[r2SCAN+rVV10] aminated monoclinic HfO2(001), with 3.8 bridging NH2 and 3.8 bridging OH per nm², after adsorbing 3.8 HF per nm², 1.05 nm² cell (remark: a rebuilt layer, which a real surface needn't reach; the starting surface has a lower form): average Bader charge, before surface modification, on surface Hf atoms that receive 1 added F = 2.68 e, mean Bader charge of surface Hf bonded to 1 added F, after modification = 2.73 e, mean length of the intact back bonds to N, O before the modification (surface Hf bonded to 1 F of the added atoms) = 2.130 Å, mean length of the intact back bonds to N, O after the modification (surface Hf bonded to 1 F of the added atoms) = 2.143 Å
[r2SCAN+rVV10] initially bare bixbyite In2O3(111), after adsorbing 6.8 HBr per nm², 1.78 nm² cell (remark: a rebuilt layer, which a real surface needn't reach): average Bader charge, before surface modification, on surface O atoms that receive 1 added H = -1.26 e, mean Bader charge of surface O bonded to 1 added H, after modification = -1.28 e, starting mean length of the surviving O–In back bonds at surface O to which 1 added H will be bonded = 2.148 Å, ⟨d(O–In)⟩ of the intact back bonds after modification for surface O bonded to 1 of the added H atoms = 2.214 Å
[r2SCAN+rVV10] hydroxylated α-Al2O3(0001), with 15.3 bridging OH per nm², after adsorbing 4.4 HF per nm², 1.37 nm² cell (remark: a rebuilt layer, which a real surface needn't reach): mean net Bader charge before modification, lifted surface O atoms bonded to 1 added H atoms = -1.47 e, final mean Bader charge on lifted surface O with 1 bonds to added H = -1.23 e
[r2SCAN+rVV10] H-terminated Si(110) (one H per top Si atom) with 4.8 HCl per nm² adsorbed, in-plane supercell area: 1.25 nm2 (remark: a rebuilt layer, which a real surface needn't reach): average Bader charge, before surface modification, on surface Si atoms that receive 1 added H = -0.01 e, mean Bader charge of surface Si bonded to 1 added H, after modification = 0.68 e, initial mean bond distance to back-bonded Si neighbors, intact bonds, for surface Si that takes up 1 added H = 2.353 Å, post-modification average Si–Si back-bond distance (unbroken bonds) at surface Si sites with 1 added H = 2.339 Å
[r2SCAN+rVV10] clean Al(111) surface after uptake of 21.8 H atoms/nm², in-plane supercell area: 0.83 nm2 (remark: a rebuilt layer, which a real surface needn't reach): mean net Bader charge before modification, lifted surface Al atoms bonded to 6 added H atoms = 0.01 e, final mean Bader charge on lifted surface Al with 6 bonds to added H = 2.35 e, mean length before the modification step of the back bonds to aluminum that remain intact, at a lifted surface aluminum atom bonded to 6 of the added hydrogen atoms = 2.820 Å, Al–Al distance following modification, averaged over the intact back bonds of a lifted surface Al carrying 6 added H = 3.070 Å
[r2SCAN+rVV10] clean Cu(111) surface after uptake of 1.5 O atoms/nm², in-plane supercell area: 0.66 nm2: average Bader charge, before surface modification, on surface Cu atoms that receive 1 added O = -0.03 e, mean Bader charge of surface Cu bonded to 1 added O, after modification = 0.26 e, initial mean bond distance to back-bonded Cu neighbors, intact bonds, for surface Cu that takes up 1 added O = 2.513 Å, post-modification average Cu–Cu back-bond distance (unbroken bonds) at surface Cu sites with 1 added O = 2.557 Å